First-principles data

formula	case	functional	remark	result
AlMe2(OiPr) adsorbed on bare α-Al2O3(0001)	coverage 0.73 per nm², intact	RPBE-D3//r2SCAN+rVV10	not checked against measurements; counts from the monomer, though the vapour can be largely dimers; at best metastable, as a reacted form is lower in r2SCAN+rVV10	Ead (negative values indicate attraction to the surface) -4.45 eV
SiH3Cl adsorbed on Ni/Si-terminated NiSi(111) precovered with 1.9 (Cp) per nm²	1.54 nm² cell	RPBE//rev-vdW-DF2	the same calculation in rev-vdW-DF2 missed its lab check on clean surfaces; an adsorbed state may be short-lived	adsorption energy, with more negative values meaning stronger binding 0.09 eV
BF3 adsorbed on silicon (100)-(2×1) with one OH and one H on every dimer, the OH groups lined up on the same side of the row	molecular adsorption, coverage 0.85 nm⁻²	HSE06-D3//r2SCAN+rVV10	not checked against measurements	Ead (negative values indicate attraction to the surface) -0.85 eV
cyclo[C(CHCH3)CHCHCHCH] adsorbed on Rh(211)	-	rev-vdW-DF2	this method missed its lab check	adsorption energy, with more negative values meaning stronger binding -3.67 eV; formation energy w.r.t. CH4(g) + H2(g) 4.60 eV
EtSH adsorbed on bare rutile TiO2(110)	coverage 0.87 per nm², intact	ωB97M-V//r2SCAN+rVV10	not checked against measurements; depends on the slab's thickness	Ead (negative values indicate attraction to the surface) -1.21 eV
H2O on the AlN(0001) surface with three F atoms per four top-layer Al	molecular adsorption, coverage 1.00 nm⁻²	rev-vdW-DF2//r2SCAN+rVV10	not checked against measurements; the slab has an unscreened polarization field; a bond of the surface opens	Ead (negative values indicate attraction to the surface) -2.04 eV
SiH2(NMe2)2 adsorbed on bare monoclinic HfO2(-111)	molecular adsorption, coverage 0.76 nm⁻²	HSE06-D3//r2SCAN+rVV10	not checked against measurements	Ead (negative values indicate attraction to the surface) -2.46 eV
CH3 adsorbed on the Si-terminated C54 TiSi2(111) surface	-	optB88-vdW//rev-vdW-DF2	the same calculation in rev-vdW-DF2 missed its lab check	adsorption energy, with more negative values meaning stronger binding -2.11 eV; formation energy w.r.t. CH4(g) + H2(g) 0.30 eV
HN(CH3)2 adsorbed on Si-terminated tetragonal MoSi2(112)	-	RPBE//rev-vdW-DF2	the same calculation in rev-vdW-DF2 missed its lab check	adsorption energy, with more negative values meaning stronger binding -0.68 eV; energy of formation from CH4(g), NH3(g) and H2(g) 1.51 eV
CH2CNH adsorbed at the (011) face of IrSi with Si termination (axis convention b < a < c)	-	rev-vdW-DF2	this method missed its lab check	adsorption energy, with more negative values meaning stronger binding -2.52 eV; energy of formation from CH4(g), NH3(g) and H2(g) 1.78 eV
SrCp2 adsorbed on bare Cu(111)	molecular adsorption, coverage 1.14 nm⁻²	vdW-DF2	the same calculation in r2SCAN+rVV10 missed its lab check	Ead (negative values indicate attraction to the surface) -0.90 eV
AlCl adsorbed on the Al/Co-terminated CoAl(110) surface	-	optB88-vdW//rev-vdW-DF2	the same calculation in rev-vdW-DF2 missed its lab check	adsorption energy, with more negative values meaning stronger binding -2.92 eV; E_form (ref. Al(s), HCl(g), H2(g)) -2.72 eV